Computed values

bare ruthenium(0001), reaction HfCl4 → HfCl3* + Cl* at a full inhibitor layer of benzaldehyde (bound by benzaldehyde → C7H5O* + ½ H2; 2.5 per nm²), less one molecule per cell,, lateral cell area: 1.57 nm² by r²SCAN+rVV10 (remark: not checked against measurements; other bonds change too; the inhibitors move aside, over an unknown barrier) => reaction energy before product desorption, relative to the separated reactants -1.81 eV
biaxially strained (−1.5%) clean Si(001)-(2×1), reaction P (second layer) + Si (top layer) → P (top layer) + Si (second layer) (direct exchange between the top two layers; the two bonded atoms swap places directly, with no adatom or vacancy to help), 2.29 nm² slab cell by r²SCAN+rVV10 (remark: not checked against measurements) => E_rxn -0.74 eV, best-site reaction energy to the product, among the sites sampled -0.80 eV
clean (111)B surface of InAs with 2×2 reconstruction, reaction H2S(g) → SH* + H* (dissociative adsorption) at two atoms of one trimer (bare As and bare As), 1.92 nm² slab cell by HSE06-D3(BJ)//r²SCAN+rVV10 (remark: not checked against measurements; other bonds change too) => E_rxn (product vs. separated reactants) 1.12 eV
glassy phosphosilicate network of composition Si32P4O74 with 0.125 P atoms per Si, reaction Si-O + H2 → Si-H + H-O of one molecule with one Si-O bond, attack on Si bonded to 4 O, cleaving one typical 1.63 Å bond to O that bridges 2 Si at 130° by rev-vdW-DF2 on r²SCAN+rVV10 geometries (remark: the same calculation in r2SCAN+rVV10 missed its lab check on reaction energies; the glass is a bond-switching model) => reaction energy relative to the gas-phase molecule and the pristine glass (negative = exothermic) 1.31 eV
stepped silicon (001)-(2×1) surface, nonrebonded SB edge structure, all other surface sites capped by H, reaction SiH3CH3(g) → SiH3* + CH3* (dissociative adsorption) at two neighbouring atoms of a step's edge (bare Si and bare Si), 4.73 nm² slab cell by rev-vdW-DF2//r²SCAN+rVV10 (remark: not checked against measurements) => E_rxn (product vs. separated reactants) -2.25 eV
pristine (100) surface of TiN, reaction RuCp2 → C10H9Ru* + H* (by C-H scission, with the H going to the surface's N; RuCp2 = bis(cyclopentadienyl)ruthenium) at a full inhibitor layer of ethanol (bound by EtOH → C2H5O* + ½ H2; 6.7 per nm²), less one molecule per cell,, lateral cell area: 1.78 nm² by rev-vdW-DF2//r²SCAN+rVV10 (remark: not checked against measurements) => reaction energy before product desorption, relative to the separated reactants 1.86 eV
amorphous Si3N4 with 4.3 NH2 and 4.3 NH per nm², carrying the product of N-H* + Ru(EtCp)2 → N-Ru(EtCp)* + EtCpH, reaction Ru(EtCp)* + H2 → RuH* + EtCpH, lateral cell area: 1.16 nm² by rev-vdW-DF2//r²SCAN+rVV10 (remark: not checked against measurements; a structure isn't fully relaxed; its edge-sharing tetrahedra may be unusually reactive; one patch of a glass that a learned potential made; the precursor's own reaction is doubtful; the slab has a lower form) => reaction energy before product desorption, relative to the separated reactants 0.57 eV, desorption energy of the gaseous by-product 2.69 eV
the reaction CHCHCHCHCHO* + O* → CHCHCHCHCO* + OH* on Rh(111) by r²SCAN+rVV10//rev-vdW-DF2 (remark: not checked against measurements; the slab's lower magnetic state isn't used) => reaction energy with each species adsorbed separately -0.18 eV
otherwise H-covered Si(001)-2×1, with its top layer of Ge, reaction Cl* + H* → HCl(g) (recombinative desorption) at the two atoms of one dimer (Ge-Cl and Ge-H), 2.36 nm² cell by ωB97M-V//r²SCAN+rVV10 with a CCSD(T) cluster correction (remark: not checked against measurements) => energy of reaction to the separated products 2.20 eV, pre-desorption reaction energy (to adsorbed products) 1.93 eV, desorption energy of the gaseous product 0.26 eV
otherwise clean germanium (001)-(2×1) surface, reaction Br* + H* → HBr(g) (recombinative desorption) at neighbouring atoms of two dimers in one row (Ge-Br and Ge-H), 2.56 nm² slab cell by r²SCAN+rVV10 (remark: not checked against measurements) => energy of reaction to the separated products 1.97 eV
the reaction SiBr2N(CH3)2* → SiBrN(CH3)2* + Br* on Si-terminated C54-TiSi2(111) by RPBE//rev-vdW-DF2 (remark: not checked against measurements) => reaction energy with each species adsorbed separately 0.11 eV
N(CH3)2 loss from AlH(N(CH3)2)* to give AlH* + N(CH3)2* on tungsten (110) by RPBE//rev-vdW-DF2 (remark: this method puts whole depositions too far uphill) => reaction energy with each species adsorbed separately 0.11 eV
elementary step AlClF* → AlF* + Cl* at the Al/Rh-terminated (110) surface of RhAl by optB88-vdW//rev-vdW-DF2 (remark: this method puts whole depositions too far uphill) => reaction energy with each species adsorbed separately 0.12 eV
the reaction C2H5* → CH3* + CH2* on Co(0001) by optB88-vdW//rev-vdW-DF2 (remark: not checked against measurements) => reaction energy with each species adsorbed separately 0.09 eV
clean 2×1 Si(001) with all top-layer sites occupied by arsenic, reaction Al (adatom) + As (top layer) → Al (top layer) + As (adatom) (an adatom's exchange into the top layer), 2.36 nm² slab cell by HSE06-D3(BJ)//r²SCAN+rVV10 (remark: not checked against measurements) => E_rxn 0.46 eV
surface reaction IrCl(CO)3(ads) + SiCl3(ads) → Ir(CO)3(ads) + SiCl4(ads) on Si-terminated IrSi(011) (lattice parameters b < a < c) by rev-vdW-DF2 (remark: this method puts whole depositions too far uphill) => reaction energy with each species adsorbed separately 0.81 eV